compound  case  functional  remark  result
NH2 on Al-terminated NiAl(100)  -  RPBE//rev-vdW-DF2  the same calculation in rev-vdW-DF2 missed its lab check  formation energy with NH3(g) and H2(g) as reference states -1.36 eV
adsorbed SiClCH2CHCH2 on Co/Si-terminated CoSi2(110)  -  rev-vdW-DF2  this method missed its lab check; the surface itself rearranges  formation energy relative to CH4(g), SiH4(g), HCl(g) and H2(g) 0.35 eV
V_In near the Al2O3/In-terminated InP(001) interface  0.2 Å into the InP from interface 1, the upper cation-terminated (001) face of InP against Al2O3, at a site bonded to 3 O + 2 P, Fermi level at the VBM of InP, against tetragonal In  HISS  one site in one model; a charge may be bound only by the small cell; a hybrid's energy for a metal is a doubtful reference; not checked against measurements  defect formation energy E_f for q = -2 6.11 eV
Ni(CO)3 on Al-terminated Ni2Al3(10-11)  -  r2SCAN+rVV10//rev-vdW-DF2  the same calculation in rev-vdW-DF2 missed its lab check; a bond is so stretched that an adsorbate may be little more than its pieces; some starts fell apart, so it may be short-lived  reaction energy to form it from solid nickel and gaseous CH4, H2O and H2 4.53 eV
OH adsorbed on Ir(211) precovered with 14.6 F per nm²  1.09 nm² cell  optB88-vdW//rev-vdW-DF2  the same calculation in rev-vdW-DF2 missed its lab check on clean surfaces; the layer rearranges into a higher form than its reference, and a lower one may exist; the layer has a lower arrangement that the search missed  formation energy with H2O(g) and H2(g) as reference states 0.30 eV; change in adsorption energy relative to the clean surface (positive = weaker binding) 1.01 eV
CH3CH(CH2)CH3 on Al/Cu-terminated θ-CuAl2(101)  -  RPBE//rev-vdW-DF2  the same calculation in rev-vdW-DF2 missed its lab check  formation energy with CH4(g) and H2(g) as reference states 3.09 eV
an O vacancy near the interface of Al2O3 on In-terminated InAs(001)  1.1 Å into the amorphous Al2O3 from interface 2, the lower cation-terminated (001) face of InAs against Al2O3, at a site bonded to 2 Al + 1 In, Fermi level at the VBM of InAs, against O2 molecules  HISS  one site in one model; not converged with the cell's size; not checked against measurements  defect formation energy E_f for q = +1 4.36 eV
Al(CH3)2 adsorbed on an aluminum-terminated RuAl(100) slab precovered with 16.7 oxygen atoms per nm²  supercell area of 1.07 nm²  rev-vdW-DF2  this method missed its lab check on clean surfaces; the surface itself rearranges; the layer rearranges into a lower form than its reference; an adsorbed state may be short-lived  formation energy w.r.t. Al(s) + CH4(g) + H2(g) -1.73 eV
interstitial Cl in amorphous In-Ga-Zn oxide (In:Ga:Zn = 1:2:1)  at a site where it rests at charge -1 as a chloride ion, with Cl bonded to In at 2.56 Å, In at 2.68 Å, Fermi level at the conduction band minimum, against ½Cl2  HSE06 (relaxed in HSE06)  a learned potential made the glass; not checked against measurements; one site in one model  E^f (q = -1) -1.33 eV
TiBr adsorbed on Si/Ti-terminated C54-TiSi2(131) (axes a < b < c)  -  optB88-vdW//rev-vdW-DF2  the same calculation in rev-vdW-DF2 missed its lab check  formation energy w.r.t. Ti(s) + HBr(g) + H2(g) -2.52 eV
O vacancy near the a-Al2O3/c-In2O3(001) (bixbyite) interface  7.2 Å into the bixbyite In2O3 from interface 2, at a site bonded to 4 In, Fermi level at the VBM of bixbyite In2O3, against O2 molecules  r2SCAN  one site in one model; not checked against measurements  defect formation energy E_f for q = +2 0.19 eV; defect formation energy E_f for q = +1 2.12 eV; defect formation energy E_f for q = 0 4.19 eV
a-In-Ga-O (In:Ga = 1:2) containing an Cl_i defect  mean across sites, EF at CBM, reservoir ½Cl2  HISS  a learned potential made the glass; not checked against measurements  E^f (q = -1) -1.09 eV
O_i near the a-Al2O3/a-InGa3Zn2O8 interface  5.8 Å into the amorphous InGa3Zn2O8 from interface 1, bonded to 1 O at charge +2, bonded to 1 Ga + 2 In + 1 Zn at charge -2, Fermi level at the VBM of amorphous InGa3Zn2O8, against O2 molecules  r2SCAN  one site in one model; the defect moves or rebonds away from this site; not checked against measurements  defect formation energy E_f for q = 0 0.79 eV
Al(CH3CH(CH2)CH3)Cl adsorbed on Al-terminated D023-ZrAl3(110)  -  r2SCAN+rVV10//rev-vdW-DF2  the same calculation in rev-vdW-DF2 missed its lab check  reaction energy to form it from solid aluminum and gaseous CH4, HCl and H2 0.37 eV
an As vacancy near the interface of Al2O3 on As-terminated GaAs(001)  9.4 Å into the GaAs from interface 1, the upper As-terminated (001) face of GaAs against Al2O3, at a site bonded to 4 Ga, Fermi level at the VBM of GaAs, against grey As  HSE06  one site in one model; the defect moves or rebonds away from this site; not converged with the cell's size; not checked against measurements  defect formation energy E_f for q = -2 5.56 eV; defect formation energy E_f for q = -3 6.25 eV
N_O defect in a-Ga-Zn-O (Ga/Zn = 2/1)  O site with bonds to Ga (1.83, 1.84 Å) and Zn (2.02 Å) before defect formation, εF at the CBM, μ = ½E(N2) and ½E(O2)  HSE06  a learned potential made the glass; not checked against measurements, and a related check on crystals missed; one site in one model  E^f (q = +1) 6.53 eV; E^f (q = -1) 3.84 eV
AlH2 adsorbed on an aluminum-terminated Al3Ta(110) slab precovered with 17.9 tantalum atoms per nm²  supercell area of 1.4 nm²  optB88-vdW//rev-vdW-DF2  the same calculation in rev-vdW-DF2 missed its lab check on clean surfaces; an adsorbed state may be short-lived  formation energy referenced to solid aluminum and H2 gas -2.27 eV; change in adsorption energy relative to the clean surface (positive = weaker binding) -2.06 eV
substitutional C on the Si site near the SiO2/4H-SiC(1-100) interface  5.6 Å into the 4H-SiC from interface 2, at a site bonded to 4 C, Fermi level at the VBM of 4H-SiC, against graphite and Si  HISS  one site in one model; not checked against measurements  defect formation energy E_f for q = 0 4.20 eV
gallium on the silicon site near the interface of SiO2 on polar-face Al0.25Ga0.75N  1.2 Å into the amorphous SiO2 from interface 2, the N face, (000-1), of Al0.25Ga0.75N against SiO2, at a site bonded to 1 N + 3 O, Fermi level at the VBM of Al0.25Ga0.75N, against α-Ga and Si  r2SCAN  one site in one model; includes a wider rearrangement of the stack; not checked against measurements  defect formation energy E_f for q = +1 2.63 eV
H interstitial close to the Si(001)/HfSiO4 interface  0.2 Å into the amorphous HfSiO4 from interface 1, the upper (001) face of Si against HfSiO4, bonded to 1 Si at charge +1, bonded to 1 Si at charge -1, Fermi level at the VBM of Si, against H2 molecules  HISS  one site in one model; its rebonding leaves an atom further out short of a bond; not checked against measurements  defect formation energy E_f for q = 0 1.09 eV
interstitial H near the interface of amorphous La2O3 on amorphous SiO2  4.0 Å into the amorphous La2O3 from interface 1, bonded to 1 O at charge +2, bonded to 2 La at charge -1, Fermi level at the VBM of amorphous La2O3, against H2 molecules  HSE06  one site in one model; its depth differs with its charge; not checked against measurements  defect formation energy E_f for q = -1 3.11 eV
O* on Ru(0001) with 5.9 pre-adsorbed Cl* per nm²  supercell area of 1.02 nm²  rev-vdW-DF2  this method missed its lab check on clean surfaces  formation energy with H2O(g) and H2(g) as reference states -0.14 eV; change in adsorption energy relative to the clean surface (positive = weaker binding) 0.49 eV
In on Al's site near the interface of Al2O3 on As-terminated In0.5Ga0.5As(001)  0.2 Å into the amorphous Al2O3 from interface 1, the upper As-terminated (001) face of In0.5Ga0.5As against Al2O3, at a site bonded to 1 As + 4 O, Fermi level at the VBM of In0.5Ga0.5As, against tetragonal In and fcc Al  r2SCAN  one site in one model; includes a wider rearrangement of the stack; not converged with the cell's size; not checked against measurements  defect formation energy E_f for q = 0 2.67 eV; defect formation energy E_f for q = -1 2.92 eV; defect formation energy E_f for q = -2 3.39 eV
SiH3SiHSiH3 adsorbed on Si-terminated Mo3Si(110) precovered with 7.4 Br per nm²  1.35 nm² cell  optB88-vdW//rev-vdW-DF2  the same calculation in rev-vdW-DF2 missed its lab check on clean surfaces; the layer rearranges into a higher form than its reference, and a lower one may exist  formation energy with SiH4(g) and H2(g) as reference states 0.66 eV
CH3C(CH3)NCH adsorbed on Ni/Si-terminated NiSi(010) (axes b < a < c)  -  optB88-vdW//rev-vdW-DF2  the same calculation in rev-vdW-DF2 missed its lab check  energy of formation from CH4(g), NH3(g) and H2(g) 2.82 eV
O vacancy near the interface of SiO2 on Si0.75Ge0.25(110) at the in-plane lattice constant of Si  within amorphous SiO2 at 2.4 Å from interface 1, bonded neighbors of site: 2 Si, EF − EV(Si0.75Ge0.25) = 0, vs. molecular O2  HSE06  one site in one model; not converged with the cell's size; not checked against measurements  defect formation energy E_f for q = +2 7.92 eV
a-In-Ga-O (In:Ga = 3:1) containing an F_i defect  site where it relaxes to a fluoride ion in charge state -1, F coordinated to two In atoms at 2.06 and 2.17 Å, EF at the CBM, relative to ½F2  HSE06  a learned potential made the glass; not checked against measurements; one site in one model; includes a lasting rearrangement of the glass  E^f (q = -1) -2.88 eV
adsorbed SiCl2SiCl3 on Si/Ti-terminated Ti5Si3(0001)  -  rev-vdW-DF2  this method missed its lab check; the program warned about an electronic state; some starts fell apart, so it may be short-lived  energy of formation from HCl(g), SiH4(g) and H2(g) -6.79 eV
atomic H adsorbed on Al/Ir-terminated IrAl(110) precovered with 2.9 N(CH3)2 per nm²  1.02 nm² cell  RPBE//rev-vdW-DF2  the same calculation in rev-vdW-DF2 missed its lab check on clean surfaces  H2(g)-referenced formation energy -0.62 eV; change in adsorption energy relative to the clean surface (positive = weaker binding) -0.10 eV
O* on Rh(111) with 6.0 pre-adsorbed P* per nm²  supercell area of 1.01 nm²  r2SCAN+rVV10//rev-vdW-DF2  the same calculation in rev-vdW-DF2 missed its lab check on clean surfaces; the slab's lower magnetic state isn't used  formation energy with H2O(g) and H2(g) as reference states -0.03 eV; change in adsorption energy relative to the clean surface (positive = weaker binding) -0.20 eV
NH2 adsorbed on Mo(110) precovered with 2.3 (EtCp) per nm²  1.75 nm² cell  optB88-vdW//rev-vdW-DF2  the same calculation in rev-vdW-DF2 missed its lab check on clean surfaces  formation energy with NH3(g) and H2(g) as reference states -0.99 eV
O interstitial close to the Ge(001)/HfO2 interface  5.9 Å into the amorphous HfO2 from interface 1, the upper (001) face of Ge against HfO2, bonded to 3 Hf + 1 O at charge 0, bonded to 3 Hf at charge -2, Fermi level at the VBM of Ge, against O2 molecules  HSE06  one site in one model; includes a wider rearrangement of the stack; the defect moves or rebonds away from this site; its depth differs with its charge; not checked against measurements  defect formation energy E_f for q = -2 0.72 eV